DFT results

PtVB in Cmcm by r2SCAN meta-GGA → density of states N(E) averaged over approximately E_F ± 0.2 eV 0.565 states/eV per atom
Ga5InTe4S2 in Cm, 2D sheet, 1 layer thick by r²SCAN+D3(BJ) → conduction-band effective mass 0.33 mₑ
AlIn4Mg5 in P4/mmm, (110)-oriented surface, 6.8 Å thick by r2SCAN meta-GGA → electron work function 3.90 eV
Al4Sc3LaO12 in Im-3m by mBJ → reciprocal of the direction-averaged inverse hole effective mass 0.807 mₑ